First-principles data

Task: estimate the DFT-r2SCAN result for Na2Mg2Al(PO4)3 in Iba2.
Answer: electronic part of the relative permittivity (εel) 2.68, frequency of the lowest-lying optical mode 66 cm⁻¹, maximum zone-center phonon frequency with LO-TO splitting 1177 cm⁻¹ and 1/ε∞ − 1/ε_0 0.290